Computed values

1. NaCl-type LiI: PBE+D3 TO phonon wavenumber at the Brillouin zone centre 166 cm⁻¹; vs experiment: zone-centre TO phonon 144 cm⁻¹ (NaCl structure)